ScGaN2 in P4/mmm
functional: r2SCAN
E_mix (ref. ScN and GaN, both Fm-3m): 99.30 meV/atom